compound	case	method	remark	result
a-Si3N4 with 4.3 NH2/nm² and 4.3 NH/nm²	reaction Mo(C6H6)2 → Mo(C6H6)* + C6H6, cell footprint 1.16 nm², gas pressure set to 10 Pa	transition-state theory on HSE06-D3(BJ)//r2SCAN+rVV10	r2SCAN+rVV10 missed its lab check on sticking probabilities; a lower path may exist; its edge-sharing tetrahedra may be unusually reactive; one patch of a glass that a learned potential made; the saddle may be that of another motion; the slab has a lower form	Arrhenius parameter Ea for the rate constant from the adsorbed state at 250 °C 2.00 eV; lg(k/s⁻¹) for the reaction starting from the adsorbed state, 250 °C -6.7; log10(k_−1/s⁻¹) for the reverse step at 250 °C 3.5
methylated a-SiO2 (SiOCH model) with 2.8 Si-CH3 and 1.4 OH per nm²	reaction O-H* + Ru(EtCp)2 → O-Ru(EtCp)* + EtCpH (Ru(EtCp)2 = bis(ethylcyclopentadienyl)ruthenium) at a full inhibitor layer of methanesulfonic acid (bound by MeSO3H + OH* → CH3SO3* + H2O; 0.7 per nm²), cell footprint 1.45 nm², gas pressure set to 10 Pa	transition-state theory on r2SCAN+rVV10	not checked against measurements; one patch of a glass that a learned potential made; the slab may have a lower form; with estimated vibrations	Arrhenius parameter Ea for the rate constant from the adsorbed state at 250 °C 2.30 eV; log₁₀ of the Arrhenius prefactor for the surface reaction starting from the adsorbed state, in s⁻¹, at 250 °C 13.2; lg(k/s⁻¹) for the reaction starting from the adsorbed state, 250 °C -9.0; log10(k_−1/s⁻¹) for the reverse step at 250 °C 7.3; Ea,des of the gaseous product at 250 °C (Arrhenius) 1.29 eV; log10(A_des / s⁻¹) for the gaseous product at 250 °C 19.2